Simulation summary

Within r2SCAN meta-GGA, Ba4Pd2Al3 (C2/m) is found to have an electric field gradient (EFG) Vzz at palladium nuclei of 6.42 ×10²¹ V/m², an electric field gradient asymmetry η at the palladium nucleus of 0.60, a Pd quadrupolar coupling constant CQ (absolute value) of 103 MHz and a highest-frequency Pd NQR line of 29.0 MHz.

Nb on Ti's site in cubic SrTiO3 (Pm-3m) (in the growth that favours it most) was studied in r²SCAN with HSE06 band edges (remark: further charges may be stable; The perfect crystal gains by a distortion that a defect or a carrier set off in another calculation, so it is probably unstable at 0 K, and these numbers are for the undistorted form), where its E_form (EF at midgap) equals -1.51 eV.

An Al_i center in cubic ordered Ga0.25Al0.75As (No. 215) (at the chemical potential limit most favorable to the defect) was studied in r²SCAN with HSE06 band edges (remark: further charges may be stable), where its E_form (EF at midgap) equals 2.52 eV.

Within r2SCAN meta-GGA, orthorhombic AuCa2Sr3 (No. 71) is found to have an Au quadrupolar coupling constant CQ (absolute value) of 68.2 MHz and a highest-frequency Au NQR line of 35.3 MHz.

Within r2SCAN meta-GGA, monoclinic InLa8Ru2 (No. 12) is found to have an In quadrupolar coupling constant CQ (absolute value) of 65.6 MHz and a highest-frequency In NQR line of 10.6 MHz.

Within r2SCAN meta-GGA, orthorhombic PdPtY (No. 63) is found to have an electric field gradient (EFG) Vzz at platinum nuclei of 25.0 ×10²¹ V/m² and an electric field gradient asymmetry η at the platinum nucleus of 0.78.

orthorhombic BaNaO9P3 (No. 19) (at 300 kelvin) was studied in r2SCAN meta-GGA, where its percent 4-phonon contribution to τ⁻¹ of heat-carrying phonons equals 9 and its percentage of κ_lat carried by phonon coherences equals 23.

rhombohedral Br2ClRb (No. 160) was studied in r²SCAN+rVV10 shifted to the HSE06 gap, where its Abbe number (νd) equals 14.